formula  case  theory  remark  vertical level above valence band of amorphous In3GaZn2O8 (charge +3 to +2) [eV]  relaxation energy after the vertical transition (charge +3 to +2) [eV]  vertical level above valence band of amorphous In3GaZn2O8 (charge +2 to +3) [eV]  relaxation energy after the vertical transition (charge +2 to +3) [eV]  mass-weighted displacement ΔQ between the charge states (+3/+2) [amu^½ Å]
substitutional N on an O site near the amorphous HfO2/amorphous In3GaZn2O8 interface  6.4 Å from interface 1 in a-In3GaZn2O8, coordinated by 1 Ga, 2 In and 1 Zn  hybrid DFT (HSE06)  one site in one model; a metastable level; includes a wider rearrangement of the stack; this method missed its lab check; includes rebonding  2.62  1.47  -0.04  1.19  4.8